At the WC level, CsWSO6 (space group P312) (remark: doubtful: it includes the strain energy of another functional's geometry) shows a ΔE_f of -1.56 eV atom⁻¹.